First-principles data

Task: estimate the GGA-PBE result for ordered Cs0.5Li1.5S (P-3m1, trigonal) (+2% biaxial strain in the (0001) plane).
Answer: electron band mass 0.44 mₑ

Task: estimate the r²SCAN result for α-caesium lead iodide (Pm-3m, cubic).
Answer: electron band mass 0.18 mₑ

Task: estimate the PBE+D3(BJ) result for Janus SnSSe (P3m1) (+0.75% biaxial strain in the (0001) plane).
Answer: electron band mass 0.31 mₑ

Q: What does r2SCAN+rVV10 give for CdSnGe2O7 (C2, monoclinic) (-2.4% biaxial strain in the (001) plane, other dimensions held)?
A: The electron band mass is 0.29 mₑ.